[ωB97X-D3(BJ)] gaseous W(CO)4(py), name: tetracarbonyl(pyridine)tungsten: maximum C–W–N valence angle = 160 °